DFT results

| Crystal | System | Theory | Remark | Energy of the transition state relative to the neutral passivated site alone and HF in the gas [eV] |
|---|---|---|---|---|
| dangling bond of N3≡Ga• type near the SiO<sub>2</sub> interface with both polar faces of GaN | 0.7 Å into the GaN from interface 1, the Ga face, (0001), of GaN against SiO2, total charge 0, reaction: among the atoms of Ga-H + HF, a step that breaks Ga-O and F-H and forms Ga-F and H-H | r2SCAN | one path at one site in one model; a more direct path may be much lower; the H2 is bound to the site; an end point may not be fully relaxed; the top is that of the reactants' approach, before the bond breaks; more than one step, with one saddle converged; not checked against measurements | 0.07 |